Ni2GeSi(100) surface [P2_1], thickness t = 14.0 Å | r2SCAN+rVV10 (remark: doubtful: it includes the strain energy of another functional's geometry) | surface energy: 0.95 J/m²
wurtzite AlP(11-20) surface, thickness t = 3.9 Å | PBEsol | surface energy: 0.79 J/m²